First-principles data

Compound, Symmetry, Case, observed, Method, Remark, Result
Mo3Cr, Immm, -, -, HISS, -, D(E) averaged from about 0.2 eV below to about 0.2 eV above E_F 0.393 states/eV per atom; avg. Fermi velocity v_F 8.265 10⁵ m/s
HfWSi, Fmmm, -, -, LDA, -, D(E) averaged from about 0.2 eV below to about 0.2 eV above E_F 0.650 states/eV per atom
Lu₆Al₂O, Fm3̄m, -, -, r2SCAN+rVV10, -, D(E) averaged from about 0.2 eV below to about 0.2 eV above E_F 0.788 states/eV per atom
Ti₂VSi₃, Amm2, -1.6% biaxial strain in the (100) plane, -, WC, -, D(E) averaged from about 0.2 eV below to about 0.2 eV above E_F 0.610 states/eV per atom
beta-MoB, Cmcm, -, -, r2SCAN, -, D(E) averaged from about 0.2 eV below to about 0.2 eV above E_F 0.425 states/eV per atom; avg. Fermi velocity v_F 6.101 10⁵ m/s
RuCo₂Ga, Fm3̄m, on the lattice of FeCo2Ga, -, WC, -, D(E) averaged from about 0.2 eV below to about 0.2 eV above E_F 0.860 states/eV per atom; avg. Fermi velocity v_F 2.717 10⁵ m/s; spin polarization P close to the Fermi level -28.73 %; maximum site-projected spin moment 1.393 μ_B
Pt₃Pd, I4/mmm, +3% biaxial strain in the (001) plane, -, LDA (VWN), -, D(E) averaged from about 0.2 eV below to about 0.2 eV above E_F 1.754 states/eV per atom; avg. Fermi velocity v_F 2.915 10⁵ m/s
Al₂NP, P4̄m2, -1.6% uniaxial strain along [100], -, HSE06, "doubtful: the average over energy may be far from the value at the Fermi level itself, and can even change the other way", D(E) averaged from about 0.2 eV below to about 0.2 eV above E_F 0.052 states/eV per atom
La₃As₂S, Immm, -, -, HSE06, -, D(E) averaged from about 0.2 eV below to about 0.2 eV above E_F 0.238 states/eV per atom; Hill shear modulus 46.09 GPa; Young's modulus (Voigt–Reuss–Hill average) 114.7 GPa; isotropic Poisson ratio (VRH) 0.245; v_L (polycrystal) 4.805 km/s; transverse sound velocity v_t of the polycrystalline aggregate 2.794 km/s
Hf4ZnC2P, P-6m2, -, -, optB86b-vdW, -, D(E) averaged from about 0.2 eV below to about 0.2 eV above E_F 0.518 states/eV per atom
HfZn₂Si, P4/mmm, -, -, PBEsol, -, D(E) averaged from about 0.2 eV below to about 0.2 eV above E_F 0.312 states/eV per atom; avg. Fermi velocity v_F 7.490 10⁵ m/s; Hill shear modulus 71.14 GPa; Young's modulus (Voigt–Reuss–Hill average) 179.4 GPa; C11 224.1 GPa; C12 87.72 GPa
RbReCl₆, R3̄, on the lattice of CsReCl6, -, r2SCAN, -, D(E) averaged from about 0.2 eV below to about 0.2 eV above E_F 0.555 states/eV per atom; spin polarization P close to the Fermi level 100 %; maximum site-projected spin moment 1.415 μ_B
Sc₂TiGeC, P4/mmm, -, -, LDA (VWN), -, D(E) averaged from about 0.2 eV below to about 0.2 eV above E_F 0.706 states/eV per atom
antiperovskite manganese copper nitride, Pm3̄m, -, "Mn3CuN (tetragonal, P4/mmm): ordered moment 1.12 μB (for Mn, Mn III site, approximate)", BEEF-vdW, not the ground state, D(E) averaged from about 0.2 eV below to about 0.2 eV above E_F 0.698 states/eV per atom; spin polarization P close to the Fermi level 11.02 %; maximum site-projected spin moment 3.146 μ_B
HfCrAg, P4/nmm, on the lattice of HfNbAg, -, mBEEF, -, D(E) averaged from about 0.2 eV below to about 0.2 eV above E_F 0.809 states/eV per atom
Si5C2Ge3, R3m, at 8 GPa, -, HSE12s, -, D(E) averaged from about 0.2 eV below to about 0.2 eV above E_F 0.111 states/eV per atom